compound & space group & system & functional & work function [eV] \\
\hline
TaPbS2 & P63/mmc, no. 194 & (11-20)-oriented surface, film 6.6 angstroms in thickness & r²SCAN+rVV10 & 4.16 \\